* AuLiIn2O4 (space group #187), P = 4 GPa: PET-OMat-S (machine-learned potential) volume 14 Å³/atom